Computed values

1. TmTb3 (I4/mmm): r2SCAN with the coupling to phonons r2SCAN Sommerfeld coefficient 22.22 mJ/(mol K²)
2. Ru2B3 (P63/mmc): r2SCAN density ρ 8.33 g/cc, formation energy ΔEcp relative to the most competing phases -28 meV/atom, cohesive energy 6.59 eV/atom, D(EF) 0.19 per eV per atom; vs lab value: density = 8.32 g/cm³ (hexagonal, theoretical density from lattice)
3. Pt8V (I4/mmm), (211) surface: r2SCAN vacuum work function 5.08 eV
4. tetragonal β-Bi2O3: r2SCANh (remark: without LO-TO splitting) highest optical phonon frequency at Γ 654 cm⁻¹
5. Al2Ge4O12 (P-1): r2SCAN+rVV10 computed Eg 3.20 eV
6. Ti3Te2 (I4/mmm): r2SCAN+D4 density ρ 5.93 g/cc, formation energy ΔEcp relative to the most competing phases 78 meV/atom, D(EF) 0.67 per eV per atom
7. double perovskite MgLa2GeO6, temperature: 300, mass of: Ge, mass: 24.3: Boltzmann equation in r2SCAN, with Ge's mass set to 24.3 orientation-averaged phonon thermal conductivity at 300 K from the Boltzmann transport equation using r²SCAN and a modified mass for one element 3.58 W m-1 K-1, phonon thermal conductivity κph in the highest-κ direction at 300 K, from the Boltzmann equation with r2SCAN and a modified mass for one element 4.16 W m-1 K-1, r2SCAN BTE phonon thermal conductivity κph in the direction of poorest heat conduction at 300 K, with one element assigned a different mass 3.29 W m-1 K-1, ratio of maximum to minimum directional lattice thermal conductivity at 300 K from the Boltzmann transport equation with r2SCAN and an altered atomic mass for one element 1.26, direction-averaged κL at 300 K without isotope scattering (r2SCAN phonon BTE, modified atomic mass for one element) 3.62 W m-1 K-1, r²SCAN BTE mode-averaged phonon linewidth normalized by frequency at 300 K with mass substitution on one element 2.88 %
8. In2AgLa (I4/mmm): r2SCAN magnetic moment 0.00 μ_B/atom